r²SCAN gives Sc5Pd6Ag [Immm] a states at the Fermi level per eV per atom of its element (Sc 3d) of 0.78, a states at the Fermi level per eV per atom of its element (Pd 4d) of 0.18 and a states at the Fermi level per eV per atom of its element (Ag 4d) of 0.060. r²SCAN gives ZnScAlS4 [Imma] a mean Bader basin volume (Zn) of 13.6 Å³, a mean Bader basin volume (Sc) of 9.7 Å³, a mean Bader basin volume (Al) of 4.8 Å³ and a mean Bader basin volume (S) of 26.8 Å³. r²SCAN+rVV10 gives C10H10B2N4 [P21/m] an electrons per atom (filled shells, N 2p) of 3.3 and a band centre from the valence band top (filled shells, N 2p) of -5.84 eV. HSE gives Mn3Fe2O8 [C2/m] a calculated least direct gap of 1.11 eV.